Computed values

## Pd8Ge (space group I4/mmm, no. 139)
r2SCAN, intrinsic part, bands filled at 300 K results
spin Hall conductivity (r2SCAN): 625 ħ/e S/cm
σSH (r2SCAN, spin ∥ spin current): 89 ħ/e S/cm